With HSE06, we obtain for Cl1 I3 O4 Pu4 (I4mm, #107) (remark: doubtful: it includes the strain energy of another functional's geometry) a mixing energy relative to PuOCl and PuOI in the P4/nmm structure of 38.92 meV per atom.